Simulation summary

Within DFT-HSE06, Al on Zr's site next to F on O's site in monoclinic ZrO2 (space group P21/c) (charge +1, spin 1/2, on the O site with 3 Zr at a mean 2.09 Å, about C1 symmetry, nucleus: Zr with 7 O at 2.03 to 2.32 Å, 2.13 Å from the atom with the most spin) (remark: a lower, rearranged state exists; the isotropic part is numerically unsure by about 3 MHz; the isotropic part lacks core polarization) is found to have an isotropic ⁹¹Zr hyperfine coupling a of 13.8 MHz.